DFT results

ferroelectric LiO₃Ta was studied in r2SCAN, where its net moment equals 0.00 μB/atom.